Calculated properties

Compound  System  Theory  Work function Φ [eV]
VPd  (001) film, about 12 Å thick, with Ni for the outermost Pd  OFR2  4.87